Calculated properties

Ti2IrSi2 (space group C2/m), (010) surface, 3.9 Å film by HSE → density of states N(E) averaged over approximately EF ± 0.2 eV 0.581 states/eV per atom
TiZr2N (space group #194), (11-20) surface plane, film 6.3 angstroms in thickness by HISS → density of states N(E) averaged over approximately EF ± 0.2 eV 0.689 states/eV per atom
ScYAs (space group #129) by HSE → density of states N(E) averaged over approximately EF ± 0.2 eV 0.579 states/eV per atom
AlInSr6 (space group #139), (100) surface plane, film 5.7 angstroms in thickness by LDA (remark: doubtful) → density of states N(E) averaged over approximately EF ± 0.2 eV 1.121 states/eV per atom
CuRh2W (space group #139), (100) surface plane, film 5.8 angstroms in thickness by HSE → density of states N(E) averaged over approximately EF ± 0.2 eV 0.715 states/eV per atom
Au3Hf2, (110)-cut slab, about 7 Å thick, with copper in place of the outermost gold by r²SCAN → density of states N(E) averaged over approximately EF ± 0.2 eV 0.585 states/eV per atom, spin polarisation of the electronic states near the Fermi level 2.24 %, maximum site-projected spin moment 0.255 Bohr magnetons
BaRhTeO6 (space group P312) by r²SCAN → density of states N(E) averaged over approximately EF ± 0.2 eV 0.508 states/eV per atom, spin polarisation of the electronic states near the Fermi level -99.86 %, maximum site-projected spin moment 0.536 Bohr magnetons
W3Ti (space group #225) by mBEEF → density of states N(E) averaged over approximately EF ± 0.2 eV 0.788 states/eV per atom, average Fermi velocity 5.825 10⁵ m/s
PdRu5Zr6 (space group #71), (001) surface plane, film 13.8 angstroms in thickness by GGA-PBEsol → density of states N(E) averaged over approximately EF ± 0.2 eV 0.660 states/eV per atom
HfZrBiSb (space group P-3m1), (11-20) surface, 8.2 Å film by HSE12s → density of states N(E) averaged over approximately EF ± 0.2 eV 0.574 states/eV per atom
PtFeSc2 (space group #123), (110) surface plane, film 11.2 angstroms in thickness by r2SCAN+rVV10 → density of states N(E) averaged over approximately EF ± 0.2 eV 0.649 states/eV per atom, spin polarisation of the electronic states near the Fermi level -10.15 %, maximum site-projected spin moment 2.847 Bohr magnetons
TiHf4N5 (space group #87), (110) surface plane, film 10.0 angstroms in thickness by r2SCAN+D3(BJ) → density of states N(E) averaged over approximately EF ± 0.2 eV 0.395 states/eV per atom